Computed values

[HSE06 ΔSCF on r²SCAN geometries] zinc-blende GaAs (F-43m), Cu on Ga's site next to O on As's site, charge -1, atom: Cu with 3 As at 2.30 Å, part of the defect (remark: such values missed their lab check, which had only other elements; one k-point can split like atoms by about 0.3 eV): Cu 2p core-level shift with respect to Cu_Ga in the -2 charge state = 0.45 eV